With transition-state theory on r²SCAN+rVV10, we obtain for the reaction Ru(tmm)(CO)3 → Ru(tmm)(CO)2* + CO* (Ru(tmm)(CO)3 = tricarbonyl(trimethylenemethane)ruthenium) on bare (111) face of platinum (cell footprint 1.07 nm², gas pressure set to 10 Pa) (remark: this method missed its lab check on sticking probabilities; its electronic state is in doubt; the adsorbed molecule has a nearly broken bond; the product can fall back, so it assumes a further step that takes 1 s) a log10 of the net rate per site in s⁻¹, ignoring competing reactions (150 °C) of 0.7, a log10 of the net rate per site in s⁻¹, ignoring competing reactions (250 °C) of 0.9, a log10 of the net rate per site in s⁻¹, ignoring competing reactions (350 °C) of 1.1 and a log10 of the net rate per site in s⁻¹, ignoring competing reactions (450 °C) of 1.2.
With PBEsol on HSE06 geometries, we obtain for interstitial H (charge +1; 0.4 Å into the orthorhombic Hf0.5Zr0.5O2 from the interface; nearest its centre are H at 0.0 Å, O at 1.0 Å and O at 2.1 Å) in a stack of o-Hf0.5Zr0.5O2(100) on a-SiO2 (remark: atoms' shifts narrowly missed their lab check; one small model of the interface; the alloy is an ordered stand-in) an initial-state Zr 3d binding-energy shift caused by the defect (one atom 3.5 Å from the defect's centre) of 0.17 eV, an initial-state Si 2p binding-energy shift caused by the defect (one atom 3.5 Å from the defect's centre) of 0.21 eV and an initial-state Si 2p binding-energy shift caused by the defect (one atom 3.6 Å from the defect's centre) of 0.32 eV.
Calculations on the transition state for the gas-phase silylation reaction IrH(CO)4 + Si2H6 → Ir(SiH3)(CO)4 + SiH4 (on the singlet surface) with ωB97X-D3(BJ) yield a magnitude of the imaginary frequency of 777 cm-1, a C-Si distance (shorter additional bond between the two reactants) of 2.89 Å, a C-Si Mayer bond order (shorter additional bond between the two reactants) of 0.12, a C-Si distance (longer additional bond between the two reactants) of 2.90 Å, a C-Si Mayer bond order (longer additional bond between the two reactants) of 0.12 and a H-Si distance (additional bond between the two reactants) of 2.13 Å.
Calculations on zirconium replacing yttrium in YAl3N4 (space group #8) (chemically ordered alloy) with r²SCAN with HSE06 band edges (remark: a further charge may be stable; this method missed its lab check) yield a highest stable charge of 1 e and a lowest stable charge of 0.00 e.
With harmonic transition-state theory on RPBE//rev-vdW-DF2, we obtain for scission of a ring bond in cyclo[CCHCHCHCH]*, yielding CHCHCHCHC*, on Ru(10-15) a log10 of the forward rate constant in s⁻¹ (200 °C) of 4.9, a log10 of the forward rate constant in s⁻¹ (300 °C) of 6.3, a log10 of the forward rate constant in s⁻¹ (400 °C) of 7.3 and a log10 of the backward rate constant in s⁻¹ (300 °C) of 5.0.
Calculations on YAu2 (space group #139) ((111) surface orientation, [1-10] transport direction, no grain boundaries, purely diffuse surface scattering) with r²SCAN + a Boltzmann size-effect model (remark: not checked against measurements; its bulk resistivity comes from a calculation that missed its lab check) yield a thin-film resistivity at 295 K (5 nm thick) of 30.9 μΩ cm, a thin-film resistivity at 295 K (10 nm thick) of 21.6 μΩ cm and a thin-film resistivity at 295 K (20 nm thick) of 16.6 μΩ cm.
Calculations on polar o-HfO2 with 3.12% of the cations replaced by Ca and 1.56% of the O sites left vacant as compensation (ε_xx = ε_yy = -1% referred to the polar phase's (001) plane, this phase's own lowest-energy orientation, one SQS realization, Hf31CaO63) with LDA (remark: not checked against measurements) yield a shortest edge of the pseudocubic cell of 4.931 Å, a middle edge of the pseudocubic cell of 5.052 Å and a longest edge of the pseudocubic cell of 5.133 Å.
Calculations on the perfect dislocation of pure screw character in AlAs (space group #216) (Burgers vector 1/2⟨110⟩, line along ⟨110⟩, core structure: glide set, reconstructed with a double period, dipole array with cores 20 Å apart) with r2SCAN (remark: not checked against measurements) yield a core energy (core radius b) of 0.474 eV/Å, a line energy (core and elastic parts) of 0.841 eV/Å, a prelogarithmic elastic factor of 0.336 eV/Å and an excess volume per unit length of 2.2 Å³/Å.
With r²SCAN+rVV10//rev-vdW-DF2, we obtain for the reaction MoOCl4* + H* → MoOCl3* + HCl* on Si-terminated hexagonal MoSi2(10-11) (remark: the same calculation in rev-vdW-DF2 missed its lab check; only an estimate, as no saddle converged) an activation barrier from the separately adsorbed reactants of 2.13 eV.
Calculations on BaAu2 (space group #191) (cell and coordinates from the r²SCAN meta-GGA) with LAK + Boltzmann transport with a constant mean free path (remark: the same calculation in r2SCAN missed its lab check) yield an ordinary weak-field Hall coefficient at 295 K (negative if electron-like) (field along a) of -9.47 ×10⁻¹⁰ m³/C, an ordinary weak-field Hall coefficient at 295 K (negative if electron-like) (field along c) of -4.55 ×10⁻¹⁰ m³/C and an ordinary weak-field Hall coefficient at 295 K (negative if electron-like) (averaged over directions) of -7.83 ×10⁻¹⁰ m³/C.
With RPBE//r²SCAN+rVV10, we obtain for the reaction SiH3Cl(g) → SiH3* + Cl* (dissociative adsorption) at the two atoms of one dimer (bare Ge and bare Ge) on otherwise hydrogen-covered germanium (001)-(2×1) surface (in-plane supercell area 2.56 nm²) (remark: r2SCAN+rVV10 missed its lab check on barriers) an activation barrier (from the adsorbed state) of 0.51 eV, a transition-state energy (relative to the separated reactants) of 0.56 eV, a reverse barrier of 1.43 eV and an overall barrier (largest rise from any state to a later one) of 0.56 eV.
Calculations on the gas-phase reaction Mo(CO)5(PH3) → Mo(CO)4(PH3) + CO with a collision-limit estimate on PBE0-D3(BJ) (remark: not checked against measurements) yield a log10 of an upper bound on the high-pressure rate constant in s⁻¹ (200 °C) of -1.9, a log10 of an upper bound on the high-pressure rate constant in s⁻¹ (300 °C) of 1.5 and a log10 of an upper bound on the high-pressure rate constant in s⁻¹ (400 °C) of 3.8.
With r2SCAN, we obtain for an In atom (neighbours O at 2.10, 2.15, 2.21, 2.26 and 2.29 Å; H at 1.85 Å; nearest metal In at 3.07 Å; 1.85 Å from the defect) at interstitial H (charge -1; as H on metal; nearest metals In at 1.8 Å, In at 1.9 Å, In at 2.6 Å, Zn at 3.2 Å and In at 3.6 Å) in melt-quenched amorphous InGaZnO4 (quench rate 270 K/ps) (remark: such values missed their lab check, which had only other elements; a learned potential made the glass; usually not the lowest form at this charge) a quadrupole coupling C_Q of ¹¹⁵In of 161 MHz and a field-gradient asymmetry η of 0.76.
Calculations on the gas-phase dissociative ionization e⁻ + AcOnBu → CH3CH2CH2CHOC(O)CH3⁺ + H + 2 e⁻ (parent molecule: butyl acetate) with r²SCAN-D4//ωB97X-D3(BJ) yield a thermochemical threshold energy at 0 K of 10.47 eV.
Calculations on the reaction aniline → NHPh* + H* (by N-H scission) on bare amorphous Al2O3 (1.11 nm² cell) with optB88-vdW//r²SCAN+rVV10 (remark: not checked against measurements; one patch of a glass that a learned potential made) yield a reaction energy (from the separated reactants to the adsorbed products) of -1.73 eV.
Calculations on NbPtSi (space group #62) (at the r2SCAN equilibrium geometry, lattice constants ordered b < a < c) with PBEsol yield a mean Fermi velocity of 3.11 ×10⁵ m/s.